According to MACE-MPA-0 (machine-learned potential), CaIr₂In₂ (#139) (started as I4/mmm) has a heat of formation of -0.29 eV per atom. According to hybrid DFT (HSE06), Ba2MnP2O8 (C2/m) (-1.6% biaxial strain in the (001) plane) has a CBM effective mass of 0.87 m_e. At the hybrid DFT (HSE06) level, Ba₂SrMgTe₄ (#10) shows a theoretical smallest direct gap of 2.221 eV and a hole effective mass (harmonic mean over directions) of 0.358 m_e. At the HSE06+D3 level, Ge₂H₆O₂S (#63) (-1.5% uniaxial strain along [010]) shows a theoretical smallest direct gap of 4.318 eV and a hole effective mass (harmonic mean over directions) of 1.552 m_e. According to DFT-LDA, NpB₂Si (#166) has a N(E) within ~0.4 eV of EF of 1.560 states/eV per atom, a spin polarization near the Fermi level of 67.53 % and a largest local magnetic moment (spin contribution) of 3.079 μB. At the r2SCAN-L level, MgSn2As2 (Cmc21) (remark: doubtful: it includes the strain energy of another functional's geometry) shows a heat of formation of -0.09 eV per atom. According to MVS, MnCo (#166) (remark: not the ground state; doubtful) has a N(E) within ~0.2 eV of EF of 1.681 states/eV per atom and a Fermi velocity averaged over the Fermi surface of 3.144 10⁵ m/s. According to WC, Pd₄AgAuSn₂ (#129) has a theoretical electronic band gap of 0.00 eV. According to DFT (r2SCAN), SnV₂O₆ (#15) has a hole effective mass (harmonic mean over directions) of 0.367 m_e and a 50th-percentile optical transition energy of 2.196 eV. At the DFT (r2SCAN) level, ordered Zr₀.₇₅Ti₀.₂₅CoGe (#6) (+2.4% uniaxial strain along [100], other dimensions held) shows a mean nearest-neighbour distance of 2.485 angstrom, a shortest Zr–X distance (X in the first shell) of 2.687 angstrom and a first-shell Zr bond distance (max.) of 3.489 angstrom. At the DFT-LDA level, TiNbO4 (I-4m2) shows a magnetization M of 0.08 μB/atom. According to SevenNet-0 (machine-learned potential), NbMo3CN3 (P3m1) (+1.6% biaxial strain in the (0001) plane) has a mean atomic volume of 10.9 A^3/atom. At the hybrid DFT (HSE06) level, HfFePd₆ (#123) (-0.8% biaxial strain in the (001) plane) shows a theoretical electronic band gap of 0.00 eV. At the DFT (r2SCAN) level, Zn5HgSiO8 (Immm) shows a 50th-percentile optical transition energy of 7.978 eV. According to hybrid DFT (HSE06), Sr₃NbFe₂S₉ (#164) has a theoretical electronic band gap of 0.00 eV. According to hybrid DFT (HSE06), LaRu₂FeO₆ (#146) (remark: doubtful) has a largest local magnetic moment (spin contribution) of 4.122 μB. According to HISS, C₈H₈N₂O₂ (#15) (at 3 GPa) has a CBM effective mass of 1.30 m_e. According to DFT (PBEsol), Sc₂C₂N₄O (#15) has a theoretical electronic band gap of 2.68 eV. At the SOGGA level, ordered LiIn₀.₅Ga₀.₅Se₂ (#121) (remark: without LO-TO splitting) shows a highest optical phonon frequency at Γ of 414 cm^-1. According to vdW-DF-cx, Hf₂ZrSn₂Se₁₀ (#164) has a hole effective mass (harmonic mean over directions) of 0.263 m_e. According to PET-OMat-S (machine-learned potential), BaLa₂CaS₅ (#140) has a mean atomic volume of 26.9 A^3/atom. At the revTPSS level, SnSb₃ (#139) shows a mean atomic volume of 28.5 A^3/atom. According to optPBE-vdW, CuAu₂Sn₄ (#166) (remark: doubtful: it includes the strain energy of another functional's geometry) has a heat of formation of -0.07 eV per atom. According to revTPSS, MnAg₉Au₂ (#123) (on the lattice of MnPd9Au2) has a magnetization M of 0.33 μB/atom. At the DFT (PBEsol) level, CuAu-ordered In₀.₅Ga₀.₅P (+1.2% biaxial strain in the (001) plane) shows a hole effective mass (harmonic mean over directions) of 0.158 m_e, an E_strained − E_unstrained of 2.067 meV per atom and a half-trace of the in-plane stress tensor (compression negative) of 1.262 GPa. At the DFT (r2SCAN) level, Cs₂InBiI₆ (#146) shows a theoretical smallest direct gap of 0.570 eV. According to PET-OMAD-S (machine-learned potential), Ga4BPAs4 (Imm2) (+1% biaxial strain in the (100) plane) has an E_strained − E_unstrained of 1.989 meV per atom and a half-trace of the in-plane stress tensor (compression negative) of 1.596 GPa. According to vdW-DF2, NiAg₃ (#194) has a heat of formation of 0.17 eV per atom. According to DFT (r2SCAN), ideal beta-cristobalite silica has a length of lattice vector a of 7.403 angstrom, a density of 1.968 g/cm^3, a mean nearest-neighbour distance of 1.603 angstrom and a minimum pair distance r_min around Si sites of 1.603 angstrom. Experiment gives it a = 7.131 Å (high-cristobalite, high-temperature form) and a density of 2.2 g/cm³ (β-cristobalite). At the DFT (r2SCAN) level, LiNbCl₆ (lithium hexachloroniobate) (#148) shows a CBM effective mass of 1.67 m_e. According to BEEF-vdW, Kr (Fm-3m) (at 2 GPa) has a 50th-percentile optical transition energy of 12.77 eV. At the hybrid DFT (HSE06) level, CaSiSeO6 (P312) shows a CBM effective mass of 0.64 m_e.